AsPSiZn (No. 9), temperature: 300 / r2SCAN meta-GGA / maximum directional lattice thermal conductivity at 300 K from the Boltzmann transport equation with r2SCAN: 24.55 W/(m·K) / average lattice thermal conductivity κL at 300 K without isotope scattering (Boltzmann transport equation, r2SCAN): 23.90 W/(m·K) / relative weight of four-phonon processes in the scattering of heat-conducting phonons at 300 K (r2SCAN Boltzmann transport): 6.2 % / MFP below which phonons contribute 50% of κ_lat at 300 K (r²SCAN, BTE): 429.6 nm / lattice contribution to the thermal conductivity along a at 300 K (Boltzmann transport, r2SCAN functional): 23.51 W/(m·K) / κph(300 K) parallel to b from the Peierls–Boltzmann equation at the r²SCAN level: 21.72 W/(m·K)
Ag₂BeSe₄Si (No. 82) / r2SCAN+rVV10 / maximum directional lattice thermal conductivity at 300 K from the Boltzmann transport equation with r2SCAN: 0.88 W/(m·K)
AuK₂P (No. 63) / r2SCAN meta-GGA / maximum directional lattice thermal conductivity at 300 K from the Boltzmann transport equation with r2SCAN: 1.32 W/(m·K)
Zn2SiO4-III (Pnma) / r2SCAN meta-GGA / maximum directional lattice thermal conductivity at 300 K from the Boltzmann transport equation with r2SCAN: 12.74 W/(m·K)
Ga8SbAs7 (F-43m) / r2SCAN meta-GGA / maximum directional lattice thermal conductivity at 300 K from the Boltzmann transport equation with r2SCAN: 28.13 W/(m·K)
Ag₂AlO₄Sc (No. 164) / r2SCAN meta-GGA / maximum directional lattice thermal conductivity at 300 K from the Boltzmann transport equation with r2SCAN: 22.47 W/(m·K) / r2SCAN isotope effect P = (κ_pure − κ_nat)/κ_nat on the lattice thermal conductivity at 300 K: 0.78 %
AgAsO₂ (No. 5) / r2SCAN meta-GGA / maximum directional lattice thermal conductivity at 300 K from the Boltzmann transport equation with r2SCAN: 1.35 W/(m·K)
AgAs₂Ga₃Se₂ (No. 115) / r2SCAN meta-GGA / maximum directional lattice thermal conductivity at 300 K from the Boltzmann transport equation with r2SCAN: 3.05 W/(m·K)